DFT results

When Ge-site Co in chalcopyrite CdGeP₂ (substitution level 1/8) is calculated with DFT-LDA, the M_tot per cell is 1 μ_B and the largest atomic spin magnetic moment is 0.619 μ_B.
When Al-site Zn in AlLuB₂O₆ (space group R3̄) (substitution level 1/4) is calculated with r²SCAN+D3(BJ), the M_tot per cell is 1 μ_B and the largest atomic spin magnetic moment is 0.119 μ_B.
We ran r²SCAN+rVV10 on Ti-site Sn in VTiMnSe₄ (space group P1) (substitution level 1/4) and found that its M_tot per cell is 0.000 μ_B and its largest atomic spin magnetic moment is 4.436 μ_B.
When a neutral Ti vacancy (site 2 of 2) in Ti₂LaNaO₆ (space group R3) (40 atoms per supercell) is calculated with r2SCAN meta-GGA, the M_tot per cell is 4 μ_B and the largest atomic spin magnetic moment is 0.798 μ_B.
We ran r²SCAN+rVV10 on S-site Sb (site 1 of 3) in SnPb₅S₃Se₃ (space group P3m1) (substitution level 1/9) (remark: doubtful) and found that its M_tot per cell is 0.500 μ_B and its largest atomic spin magnetic moment is 0.100 μ_B.
When a neutral Zr vacancy in vacancy-ordered double perovskite Rb2ZrCl6 (space group Fm-3m) (36-atom cell) is calculated with DFT (PBEsol) (remark: doubtful: the cell isn't fully relaxed), the M_tot per cell is 4 μ_B and the largest atomic spin magnetic moment is 0.598 μ_B.
We ran mTASK on vanadium-site Pd in zircon-type VScO₄ (substitution level 1/8) and found that its M_tot per cell is 1 μ_B and its largest atomic spin magnetic moment is 0.367 μ_B.
We ran HSE06 hybrid DFT on Ge substituting for Al in ScAlN2 (space group Pmc21) (1 in 8) (remark: doubtful) and found that its M_tot per cell is 0.000 μ_B and its largest atomic spin magnetic moment is 0.000 μ_B.
When a neutral O vacancy in MoOBr₄ (space group I4) (30 atoms per supercell) is calculated with rVV10, the M_tot per cell is 2 μ_B and the largest atomic spin magnetic moment is 0.443 μ_B.
We ran r2SCAN meta-GGA on Sn-site Ru in orthorhombic SnCd₂O₄ (substitution level 1/4) and found that its M_tot per cell is 2.003 μ_B.
When Hf-site Lu (site 2 of 2) in Hf₃N₄ (space group C2/m) (substitution level 1/12) is calculated with DFT (PBEsol) (remark: doubtful), the M_tot per cell is 0.491 μ_B and the largest atomic spin magnetic moment is 0.051 μ_B.
We ran DFT (PBEsol) on a neutral Ga-on-Te antisite in a sheet of HgGaTeI (36-atom cell) and found that its M_tot per cell is 0.994 μ_B and its largest atomic spin magnetic moment is 0.123 μ_B.